{"formula": "AgBa2Pd3Sb4", "sg": "P-4m2, #115", "case": "neutral H interstitial, 30-atom cell", "xc": "GGA-PBEsol", "DOS within ~0.4 eV of E_F [states/eV per atom]": 0.401}